Computed values

Task: estimate the PET-OMat-S (machine-learned potential) result for Ni8PdAu3 (P-6m2).
Answer: cell volume per atom 13.3 Å³ per atom

Task: estimate the r²SCAN+SOC result for ordered ScAs0.5Sb0.5 (P63/mmc) (remark: doubtful: it includes the strain energy of another functional's geometry).
Answer: E_f -1.36 eV per atom

Q: What does PBEsol give for Au7Pd2In2 (C2/m)?
A: The E_f is -0.05 eV per atom.

Q: What does PET-OMAD-S (machine-learned potential) give for CaNi2As2 (P4/nmm) (ε_biax = -3% in the (001) plane)?
A: The cell volume per atom is 15.6 Å³ per atom.